First-principles data

Calculations on a vanadium substitutional on Ga in luzonite-type Ga$_3$AlAs$_4$ (an ordered alloy) with HSE06 yield a nearest-neighbour distance d$_{NN}$ of V (neighbour: As), charge -1 of 2.50 Å and a V dopant offset from the lattice site at q = -1 of 0.15 Å.